{"compound": "Sr-Pd-Al compound SrPdAl3", "system": "(100)-oriented film, film thickness ~13 Å", "method": "WC", "electron work function [eV]": 3.43}
{"compound": "Au-Cu compound Au4Cu", "space_group": "I4/mmm, No. 139", "system": "(110) facet, slab thickness = 8.1 Å", "method": "HSE06", "calculated VBM–CBM gap [eV]": 0.00}
{"compound": "Mg-Rh-In compound Mg12RhIn3", "space_group": "P4/mmm, No. 123", "method": "LDA", "electronic density of states near the Fermi level (within about 0.4 eV) [states/eV per atom]": 0.408}
{"compound": "tantalum molybdenum silicide TaMo2Si6", "space_group": "C222, No. 21", "system": "neutral vacancy on the Si sublattice (next to 2 Mo, 5 Si and 3 Ta), 36 atoms/cell", "method": "HSE06", "electronic density of states near the Fermi level (within about 0.4 eV) [states/eV per atom]": 0.270}
{"compound": "Ca-Ir compound Ca4Ir", "space_group": "I41/amd, No. 141", "system": "(001) facet, slab thickness = 8.1 Å", "method": "r2SCAN", "surface formation energy [J m-2]": 0.54}
{"compound": "TiRhPtZn", "space_group": "I-4m2", "system": "(100) surface, 8.0 Å film", "method": "PBEsol", "surface formation energy [J m-2]": 2.43}
{"compound": "Fe-Pd-Pt compound Fe4Pd2Pt3", "space_group": "Fmm2, No. 42", "method": "r2SCAN+rVV10", "remark": "doubtful: it includes the strain energy of another functional's geometry", "enthalpy of mixing ΔH_mix from the I4/mmm end members Fe4Pd5 and Fe4Pt5 [meV per atom]": -11.03}
{"compound": "Ta-Ru-Al compound Ta3Ru4Al", "space_group": "P4/mmm, No. 123", "system": "(110) facet, slab thickness = 10.8 Å", "method": "r2SCAN+SOC", "electron work function [eV]": 4.63}
{"compound": "HfZr3S8", "space_group": "P2/m", "system": "sheet, 2 layers", "method": "r2SCAN+D3(BJ)", "remark": "doubtful", "CBM effective mass [mₑ]": 0.54}
{"compound": "magnesium lead tin telluride MgPb2Sn2Te5", "space_group": "Cm, No. 8", "method": "SOGGA11-X", "calculated VBM–CBM gap [eV]": 1.76}
{"compound": "TaN", "space_group": "P-62m", "system": "Ag substituting for Ta (3-fold site), 16.7% Ag", "method": "MS-B86bl", "electronic density of states near the Fermi level (within about 0.4 eV) [states/eV per atom]": 0.320}
{"compound": "Fe-Co-Ni compound Fe3CoNi", "space_group": "P4mm, No. 99", "system": "(110) facet, slab thickness = 6.9 Å", "method": "HISS", "remark": "doubtful: it includes the strain energy of another functional's geometry", "surface formation energy [J m-2]": 1.31}
{"compound": "Ba4Mg3", "space_group": "Cmmm", "system": "Pb substituting for Mg, 1 in 12", "method": "PBEsol", "energy of substitution [eV]": -1.07}
{"compound": "rubidium beryllium phosphide Rb4BeP2", "space_group": "R-3m, No. 166", "system": "(11-20) facet, slab thickness = 5.7 Å", "method": "PBEsol", "ionization potential [eV]": 1.73}
{"compound": "Mg4SnSiO8", "space_group": "C2/m, No. 12", "system": "neutral vacancy on the O sublattice (next to 3 Mg and 1 Si), relative to the pure elements, supercell of 28 atoms", "method": "r2SCAN", "energy of formation [eV]": 6.78}
{"compound": "Pd3Au", "space_group": "I4/mmm", "system": "(100) surface, 3.9 Å film", "method": "r2SCAN", "electron work function [eV]": 5.18}